{"compound": "cubic CoO", "space_group": "#225", "method": "r²SCAN+U", "magnetic polarization J [T]": 0.00, "lowest energy among non-FM spin configurations, referenced to FM [meV per magnetic atom]": -69}